Relaxed structures from a DFT study of the reaction SiH4(g) → SiH3* + H* (dissociative adsorption; SiH3 goes to the N atom and H to the In atom) at two bonded surface atoms (bare In and bare N) on clean InN(11-20)

They can include metastable forms and reference structures, such as a clean host or a free molecule. Learned potentials proposed many of the starting structures, and made any amorphous part.

A slab (H20In40N40Si), relaxed in r2SCAN+rVV10 with the first 32 atoms held:
101
Lattice="12.2549 0 0 0 11.4112 0 0 0 25" pbc="T T F"
H 4.277 2.294 6
H 10.405 2.294 6
H 1.85 5.147 6
H 7.978 5.147 6
H 4.277 8 6
H 10.405 8 6
H 1.85 10.852 6
H 7.978 10.852 6
H 1.5 2.487 6.607
H 7.627 2.487 6.607
H 4.628 5.34 6.607
H 10.755 5.34 6.607
H 1.5 8.193 6.607
H 7.627 8.193 6.607
H 4.628 11.046 6.607
H 10.755 11.046 6.607
In 1.021 0 7.436
In 7.149 0 7.436
N 1.021 2.165 7.436
N 7.149 2.165 7.436
In 5.106 2.853 7.436
In 11.234 2.853 7.436
N 5.106 5.018 7.436
N 11.234 5.018 7.436
In 1.021 5.706 7.436
In 7.149 5.706 7.436
N 1.021 7.87 7.436
N 7.149 7.87 7.436
In 5.106 8.558 7.436
In 11.234 8.558 7.436
N 5.106 10.723 7.436
N 11.234 10.723 7.436
In 4.053 0.036 9.192
In 10.182 0.038 9.193
N 4.109 2.2 9.227
N 10.239 2.201 9.23
In 2.068 2.896 9.194
In 8.199 2.899 9.195
N 2.017 5.058 9.233
N 8.129 5.06 9.247
In 4.06 5.746 9.191
In 10.174 5.741 9.194
N 4.111 7.907 9.231
N 10.239 7.904 9.226
In 2.068 8.594 9.195
In 8.199 8.593 9.191
N 2.014 10.758 9.229
N 8.143 10.758 9.226
N 7.167 7.921 10.949
In 0.996 0.046 10.973
In 7.141 0.04 10.978
N 1.042 2.214 10.963
N 7.186 2.209 10.973
In 5.141 2.88 10.962
In 11.246 2.895 10.981
N 5.106 5.047 10.962
N 11.198 5.061 10.967
In 0.987 5.754 10.978
In 7.151 5.761 11.035
N 1.033 7.92 10.96
In 5.13 8.617 10.974
In 11.238 8.602 10.979
N 5.084 10.784 10.965
N 11.205 10.771 10.966
N 2.049 5.06 12.744
In 4.066 5.774 12.683
N 4.077 7.911 12.739
In 4.062 0.03 12.786
In 10.19 0.032 12.789
N 4.088 2.213 12.753
N 10.224 2.195 12.772
In 2.051 2.901 12.776
In 8.202 2.908 12.789
N 8.127 5.063 12.823
In 10.184 5.732 12.792
N 10.207 7.894 12.757
In 2.048 8.605 12.775
In 8.162 8.561 12.79
N 8.169 10.733 12.753
N 2.033 10.766 12.752
In 6.958 0.12 14.311
In 0.839 0.169 14.333
In 5.299 2.956 14.313
In 11.424 3.027 14.342
In 11.409 8.72 14.323
In 0.881 5.878 14.357
In 5.264 8.687 14.355
N 1.076 2.21 14.546
N 7.181 2.171 14.527
N 5.029 5.058 14.546
N 11.227 5.067 14.534
N 1.063 7.929 14.541
N 7.137 7.857 14.486
N 5.048 10.745 14.545
N 11.194 10.763 14.546
In 7.289 5.792 14.713
H 2.678 5.381 15.834
Si 4.169 5.661 15.894
H 4.225 7.174 15.924
H 7.769 5.015 16.171
H 4.637 5.17 17.213

A slab (H20In40N40Si), relaxed in r2SCAN+rVV10 with the first 32 atoms held:
101
Lattice="12.2549 0 0 0 11.4112 0 0 0 25" pbc="T T F"
H 4.277 2.294 6
H 10.405 2.294 6
H 1.85 5.147 6
H 7.978 5.147 6
H 4.277 8 6
H 10.405 8 6
H 1.85 10.852 6
H 7.978 10.852 6
H 1.5 2.487 6.607
H 7.627 2.487 6.607
H 4.628 5.34 6.607
H 10.755 5.34 6.607
H 1.5 8.193 6.607
H 7.627 8.193 6.607
H 4.628 11.046 6.607
H 10.755 11.046 6.607
In 1.021 0 7.436
In 7.149 0 7.436
N 1.021 2.165 7.436
N 7.149 2.165 7.436
In 5.106 2.853 7.436
In 11.234 2.853 7.436
N 5.106 5.018 7.436
N 11.234 5.018 7.436
In 1.021 5.706 7.436
In 7.149 5.706 7.436
N 1.021 7.87 7.436
N 7.149 7.87 7.436
In 5.106 8.558 7.436
In 11.234 8.558 7.436
N 5.106 10.723 7.436
N 11.234 10.723 7.436
In 4.054 0.035 9.194
In 10.187 0.042 9.194
N 4.114 2.197 9.231
N 10.242 2.205 9.239
In 2.073 2.895 9.193
In 8.2 2.902 9.194
N 2.02 5.054 9.226
N 8.132 5.06 9.242
In 4.061 5.746 9.194
In 10.18 5.738 9.199
N 4.11 7.909 9.226
N 10.241 7.903 9.227
In 2.069 8.594 9.194
In 8.201 8.591 9.19
N 2.015 10.758 9.23
N 8.148 10.758 9.224
In 1.006 0.047 10.976
In 7.131 0.035 10.962
N 1.063 2.214 10.976
N 7.168 2.204 10.982
In 5.121 2.906 10.972
In 11.268 2.901 10.986
N 5.088 5.063 10.955
N 11.222 5.064 10.963
In 1.017 5.746 10.982
In 7.132 5.757 11.024
N 1.041 7.916 10.961
N 7.168 7.924 10.951
In 5.125 8.606 10.969
In 11.25 8.599 10.975
N 5.082 10.776 10.971
N 11.214 10.771 10.962
In 8.23 2.953 12.706
N 4.07 7.915 12.733
N 8.187 10.738 12.731
In 4.062 0.017 12.795
In 10.21 0.034 12.781
N 4.128 2.181 12.781
N 10.223 2.196 12.771
In 2.074 2.893 12.799
N 2.079 5.05 12.751
N 8.156 5.08 12.784
In 10.195 5.739 12.785
In 4.118 5.762 12.789
N 10.222 7.903 12.755
In 8.177 8.542 12.784
In 2.049 8.602 12.776
N 2.031 10.764 12.761
In 0.835 0.168 14.34
In 5.238 3.12 14.316
In 0.875 5.88 14.314
In 5.277 8.639 14.327
In 11.409 8.716 14.337
In 6.955 11.385 14.293
In 11.402 3.03 14.372
N 7.168 2.142 14.513
N 1.057 2.207 14.546
N 5.167 5.137 14.511
N 11.233 5.077 14.526
N 1.067 7.924 14.545
N 7.186 7.906 14.534
N 11.189 10.761 14.55
N 5.035 10.714 14.564
In 7.214 5.796 14.698
H 9.476 2.678 15.847
Si 8.073 2.147 15.99
H 8.041 4.929 15.968
H 8.291 0.679 16.324
H 7.422 2.753 17.17

A slab (H20In40N40Si), relaxed in r2SCAN+rVV10 with the first 32 atoms held:
101
Lattice="12.2549 0 0 0 11.4112 0 0 0 25" pbc="T T F"
H 4.277 2.294 6
H 10.405 2.294 6
H 1.85 5.147 6
H 7.978 5.147 6
H 4.277 8 6
H 10.405 8 6
H 1.85 10.852 6
H 7.978 10.852 6
H 1.5 2.487 6.607
H 7.627 2.487 6.607
H 4.628 5.34 6.607
H 10.755 5.34 6.607
H 1.5 8.193 6.607
H 7.627 8.193 6.607
H 4.628 11.046 6.607
H 10.755 11.046 6.607
In 1.021 0 7.436
In 7.149 0 7.436
N 1.021 2.165 7.436
N 7.149 2.165 7.436
In 5.106 2.853 7.436
In 11.234 2.853 7.436
N 5.106 5.018 7.436
N 11.234 5.018 7.436
In 1.021 5.706 7.436
In 7.149 5.706 7.436
N 1.021 7.87 7.436
N 7.149 7.87 7.436
In 5.106 8.558 7.436
In 11.234 8.558 7.436
N 5.106 10.723 7.436
N 11.234 10.723 7.436
In 4.054 0.035 9.194
In 10.187 0.042 9.194
N 4.114 2.197 9.231
N 10.242 2.205 9.239
In 2.072 2.895 9.193
In 8.2 2.902 9.193
N 2.019 5.054 9.226
N 8.132 5.06 9.242
In 4.061 5.746 9.194
In 10.18 5.738 9.199
N 4.11 7.909 9.226
N 10.241 7.903 9.227
In 2.069 8.594 9.194
In 8.202 8.591 9.19
N 2.015 10.758 9.23
N 8.148 10.758 9.224
In 1.006 0.047 10.976
In 7.131 0.035 10.963
N 1.063 2.214 10.976
N 7.168 2.204 10.982
In 5.12 2.905 10.972
In 11.268 2.901 10.986
N 5.087 5.062 10.955
N 11.222 5.064 10.963
In 1.017 5.746 10.982
In 7.132 5.757 11.024
N 1.041 7.916 10.961
N 7.168 7.924 10.951
In 5.125 8.606 10.969
In 11.25 8.6 10.975
N 5.082 10.776 10.971
N 11.214 10.771 10.962
In 8.23 2.953 12.706
N 4.07 7.916 12.733
N 8.187 10.738 12.731
In 4.062 0.016 12.796
In 10.21 0.033 12.781
N 4.128 2.181 12.781
N 10.223 2.196 12.771
In 2.073 2.893 12.799
N 2.079 5.05 12.751
N 8.156 5.08 12.784
In 10.195 5.739 12.784
In 4.117 5.762 12.789
N 10.223 7.903 12.754
In 8.177 8.542 12.784
In 2.049 8.602 12.777
N 2.031 10.764 12.762
In 0.834 0.168 14.34
In 5.238 3.122 14.316
In 0.875 5.88 14.314
In 5.278 8.638 14.327
In 11.409 8.716 14.337
In 6.956 11.386 14.293
In 11.401 3.031 14.372
N 7.167 2.143 14.511
N 1.056 2.207 14.546
N 5.167 5.138 14.511
N 11.232 5.077 14.526
N 1.067 7.923 14.545
N 7.187 7.906 14.535
N 11.188 10.76 14.55
N 5.036 10.713 14.565
In 7.214 5.796 14.698
H 9.476 2.671 15.849
Si 8.072 2.143 15.988
H 8.036 4.928 15.971
H 8.283 0.673 16.32
H 7.42 2.748 17.169
